1. Ni6PtPd (space group Fm-3m): r2SCAN meta-GGA E_f 0.0 eV/atom
2. trigonal AlPSiS (space group #156): r2SCAN+D3(BJ) E_f -0.6 eV/atom